Simulation summary

gas-phase ligand-exchange reaction BCl3 + AlH3 → BHCl2 + AlH2Cl by ωB97M-V//ωB97X-D3(BJ) (remark: not checked against measurements) -> reaction enthalpy at 298 K -89.5 kJ/mol, Gibbs energy of reaction at 100 °C and 1 bar -98.5 kJ/mol, Gibbs energy of reaction at 200 °C and 1 bar -100.8 kJ/mol, Gibbs energy of reaction at 300 °C and 1 bar -103.0 kJ/mol, Gibbs energy of reaction at 400 °C and 1 bar -105.2 kJ/mol
the gas-phase reaction SnCl3(NiPr2) → SnCl3(NHiPr) + propene by ωB97M(2)//PBE0-D3(BJ) (remark: not checked against measurements) -> reaction enthalpy at 298 K 70.0 kJ/mol
gas-phase reaction SiI3OC(CH3)(CHC(CH3)(O)) → SiI2OC(CH3)(CHC(CH3)(O)) + I by CCSD(T)//PBE0-D3(BJ) -> reaction enthalpy at 298 K 128.6 kJ/mol
gas-phase reaction Al(CH3CH(CH3)O)(CH3)2 + Si(NH2)(OSiH3)3 → Al(NHSi(OSiH3)3)(CH3CH(CH3)O)(CH3) + CH4, second reactant: a molecular model of an amino group on oxide; surface modeled: silicon oxynitride by ωB97M-V//ωB97X-D3(BJ) (remark: not checked against measurements; the new group bends back onto the metal, which a surface may not allow) -> reaction enthalpy at 298 K -134.8 kJ/mol, Gibbs energy of reaction at 100 °C and 1 bar -95.3 kJ/mol, Gibbs energy of reaction at 200 °C and 1 bar -85.0 kJ/mol, Gibbs energy of reaction at 300 °C and 1 bar -74.6 kJ/mol, Gibbs energy of reaction at 400 °C and 1 bar -64.3 kJ/mol
gas-phase reaction OCHCHCO → OCCHCO + H by r2SCAN+rVV10//PBE0-D3(BJ) (remark: not checked against measurements) -> reaction enthalpy at 298 K 347.9 kJ/mol
the gas-phase silylation Pt(MeCp)(CH3)3 + SiH4 → Pt(MeCp)(SiH3)(CH3)2 + CH4 by PBE0-D3(BJ)//ωB97X-D3(BJ) (remark: not checked against measurements) -> reaction enthalpy at 298 K -126.5 kJ/mol
gas-phase reaction SiCl3(CH2CH2CH3) + cyclo[CH2SiH2CH2SiH2] → SiCl2(CH2CH2CH3)(CH2SiH2CH2SiH2Cl), second reactant: a molecular model of a carbosilane ring of two Si; surface modeled: a low-k organosilicate by PBE0-D3(BJ)//ωB97X-D3(BJ) (remark: not checked against measurements) -> reaction enthalpy at 298 K -105.7 kJ/mol
gas-phase ligand-exchange reaction BBr3 + Al(CH3)3 → BBr2CH3 + Al(CH3)2Br by ωB97M-V//ωB97X-D3(BJ) (remark: not checked against measurements) -> reaction enthalpy at 298 K -125.5 kJ/mol, Gibbs energy of reaction at 100 °C and 1 bar -130.7 kJ/mol, Gibbs energy of reaction at 200 °C and 1 bar -131.9 kJ/mol, Gibbs energy of reaction at 300 °C and 1 bar -133.1 kJ/mol, Gibbs energy of reaction at 400 °C and 1 bar -134.3 kJ/mol
gas-phase reaction Al(CH3CH(CH2)CH3)2(acac) → Al(CH3CH(CH2)CH3)(CH3CHCH2)(acac) + CH3, acac: acetylacetonate by ωB97M(2)//PBE0-D3(BJ) (remark: not checked against measurements) -> reaction enthalpy at 298 K 355.4 kJ/mol
gas-phase reaction AlH2(NEt2) → AlH3 + EtN=CHMe by ωB97M(2)//PBE0-D3(BJ) (remark: not checked against measurements) -> reaction enthalpy at 298 K 167.5 kJ/mol
the gas-phase reaction Al(dmap)(CH3)2 → Al(CH3)2 + dmap, dmap: 1-dimethylamino-2-propoxide by CCSD(T)//PBE0-D3(BJ) (remark: not checked against measurements) -> reaction enthalpy at 298 K 593.2 kJ/mol
gas-phase reaction GeH3(NHMe) → GeH2 + MeNH2 by CCSD(T)//PBE0-D3(BJ) (remark: not checked against measurements) -> reaction enthalpy at 298 K 148.3 kJ/mol
gas-phase reaction SiH2(NHtBu)2 + HF → SiH2F(NHtBu) + tBuNH2 by ωB97M-V//PBE0-D3(BJ) (remark: not checked against measurements) -> reaction enthalpy at 298 K -86.6 kJ/mol, Gibbs energy of reaction at 298 K and 1 bar -99 kJ/mol, Gibbs energy of reaction at 500 K and 1 bar -108 kJ/mol, Gibbs energy of reaction at 700 K and 1 bar -117 kJ/mol
gas-phase reaction Si(NEtMe)(OMe)3 → Si(NHMe)(OMe)3 + C2H4 by PBE0-D3(BJ) (remark: not checked against measurements) -> reaction enthalpy at 298 K 91.5 kJ/mol, reaction entropy at 298 K and 1 bar 174 J/(mol K)
the gas-phase reaction AlH3(NEtMe2) + HF → AlH2F(NEtMe2) + H2 by ωB97M(2)//PBE0-D3(BJ) -> reaction enthalpy at 298 K -182.1 kJ/mol
gas-phase reaction HfEt4 + HF → HfEt3F + C2H6 by ωB97M-V//PBE0-D3(BJ) -> reaction enthalpy at 298 K -247.1 kJ/mol, Gibbs energy of reaction at 298 K and 1 bar -247 kJ/mol, Gibbs energy of reaction at 500 K and 1 bar -249 kJ/mol, Gibbs energy of reaction at 700 K and 1 bar -250 kJ/mol